DFT results

Formula & Symmetry & Case & Functional & Result \\
\hline
TiWCu & P4/nmm & +1.2% (110) biaxial strain & PBEsol & electron-phonon resistivity at 300 K 13.6 micro-ohm cm \\
K2MgGeSe4 & I-42m & +3.6% biaxial strain in the (110) plane & RS-DDH & calculated minimum vertical band gap 3.436 eV \\